{"compound": "PtTiHfS6", "space_group": "#8", "system": "fixed HfZrPtS6 cell", "method": "r2SCAN+rVV10", "average distance from each atom to its closest neighbor [Å]": 2.419, "⟨dNN⟩ (Ti site, 6-fold coordination) [Å]": 2.457}
{"compound": "ordered LiLuPdSn0.5Si0.5", "space_group": "#160", "system": "fixed Li2Lu2Pd2SiGe cell", "method": "PET-OMat-S (machine-learned potential)", "c44 [GPa]": 44.12, "Poisson's ratio νH in the Hill approximation": 0.305, "polycrystalline longitudinal elastic wave velocity vl [km s⁻¹]": 4.554, "polycrystalline shear wave velocity [km s⁻¹]": 2.414, "ΘD (elastic) [K]": 316.3}